Simulation summary

| Formula | System | Method | Remark | Specific resistance added to the clean boundary's [fΩ m²] | Specific resistance [fΩ m²] | Mean electron reflection probability [%] | Landauer conductance per area [×10¹⁵ S/m²] |
|---|---|---|---|---|---|---|---|
| W at the Σ3 (110) twist grain boundary in bcc Mo | substituting for Mo, 4.75 solute atoms per nm² | PBEsol + Landauer transport | the same calculation in r2SCAN missed its lab check on pure metals' clean boundaries; the solute hardly binds there; the solute's site lies off the boundary plane; may not be converged | 0.013 | 0.754 | 47.5 | 0.6292 |